Q: What does DFT (r2SCAN) give for Au2SbAsS4 in P1, No. 1 (remark: doubtful: the cell and its end members may not have kept one structure)?
A: The E_mix (ref. AuSbS2 and AuAsS2, both P-1) is 4.925 meV atom⁻¹.

Q: What does DFT (r2SCAN) give for InAl3Sb4 in I-42m (+1% biaxial strain in the (100) plane)?
A: The V/N is 31.1 A^3/atom.

Q: What does vdW-DF-C09 give for CaLaZnCu in P3m1?
A: The V/N is 25.0 A^3/atom.

Task: estimate the PBEsol+DMFT result for Ni2CoFe in P4/mmm, No. 123 (+1% biaxial strain in the (001) plane).
Answer: largest long-lived d-shell local moment in the paramagnetic state 2.406 μB and highest instantaneous on-site magnetic moment of the d electrons 2.678 μB

Q: What does DFT (PBEsol) give for Na3LiSr2O4 in Cm?
A: The calculated minimum vertical band gap is 2.808 eV.

Q: What does HSE06+D3(BJ) give for GaSnSe3 in P-31m (+1.5% biaxial strain in the (0001) plane)?
A: The calculated minimum vertical band gap is 1.053 eV, the energy relative to the unstrained structure is 4.962 meV atom⁻¹ and the mean in-plane stress (negative in compression) is 2.184 GPa.

Task: estimate the SOGGA11 result for RhK2O2F in P-3m1, No. 164.
Answer: lowest zone-centre optic mode frequency (negative when imaginary) 75.22 1/cm, average high-frequency dielectric constant 5.053, polarization-averaged long-wavelength refractive index 2.248 and optical anisotropy Δn (n_e − n_o) -0.820

Task: estimate the DFT (LDA) result for Tl3Sr2BaS3Cl3 in Cm, No. 8.
Answer: calculated E_g 2.51 eV